With DFT-HSE06, we obtain for Au2GaAsSe4 (I-4) (on the lattice of Ag2GaAsSe4) a computed bandgap of 0.98 eV.
With BEEF-vdW, we obtain for KMnOSe (P4/nmm) (remark: not the ground state) a computed bandgap of 0.00 eV.
Calculations on InTiTe2 (P4/mmm) with DFT (LDA) yield a computed bandgap of 0.00 eV.
With DFT-HSE06, we obtain for Ti4Mn2Rh4Au2Al3Ga (Fmm2) (+1.5% uniaxial strain along [010]) a computed bandgap of 0.00 eV.
Calculations on KTlCl4 (I4_1/a) (+1.5% biaxial strain in the (100) plane) with GW (G0W0@PBE) yield a computed bandgap of 4.94 eV.
Calculations on Ga4NP3 (P3m1) (at 6 GPa) with sX-LDA yield a computed bandgap of 0.00 eV.
Calculations on CaZrN2 (P4/mmm) (P2/m order with 67% unlike pairs) with DFT-HSE06 yield a computed bandgap of 0.00 eV.
With DFT-r2SCAN, we obtain for Ta4VFe (C2/m) (remark: doubtful) a computed bandgap of 0.00 eV.